r²SCAN run on Pt9In2Sn [P4/mmm] finished: formation energy = -0.43 eV/atom
r²SCAN+U run on MgMn2SnO6 [R3] finished: bulk over shear modulus = 2.19, longitudinal sound speed = 7.16 km/s, transverse sound speed = 3.81 km/s, mean sound speed = 4.26 km/s, Debye temperature = 573 K, minimum lattice thermal conductivity = 1.7 W/(m K)
HSE run on LiGdNiGe [F-43m] finished: theoretical least direct gap = 1.22 eV
r²SCAN run on MgFePd4Ga2 [P4/mmm] finished: elastic constant (C11) = 226 GPa, elastic constant (C12) = 81.6 GPa, elastic constant (C13) = 146 GPa, elastic constant (C33) = 150 GPa, elastic constant (C44) = 67.5 GPa, elastic constant (C66) = 9.6 GPa
HSE run on LaMn3Sc4O12 [Im-3] finished: theoretical least direct gap = 4.14 eV
HSE run on C12H16Cl4N2O6Pd [P-1] finished: theoretical band gap = 3.07 eV
r²SCAN run on LuAM (Lu4Al2O9) finished: electron density of states mass = 0.42 m_e, effective density of conduction states at 300 K = 6.9e+18 per cm³, distance to the next conduction band = 1.11 eV, hole mass = 11 m_e, hole density of states mass = 14 m_e, effective density of valence states at 300 K = 1.3e+21 per cm³
r²SCAN run on NaH3F4 [R-3c] finished: mean Bader charge (Na) = 0.92 e, mean Bader charge (H) = 0.75 e, mean Bader charge (F) = -0.79 e
r²SCAN run on Zr3Cu2Si4 [C2/m] finished: absorption of a small sphere in water (400 to 700 nm) = 13 μm²/μm³, absorption of a small sphere in water (700 to 1350 nm) = 5.0 μm²/μm³
r²SCAN+rVV10 run on orpiment (As2S3) finished: mean Bader charge (As) = 0.86 e, mean Bader charge (S) = -0.58 e
r²SCAN run on Ti3Ru4In [R-3m] finished: permittivity at 633 nm (ε1) = 24, permittivity at 633 nm (ε2) = 35
r²SCAN+rVV10 run on RbBaPaSe4 [I4mm] finished: electron effective mass = 4.20 m_e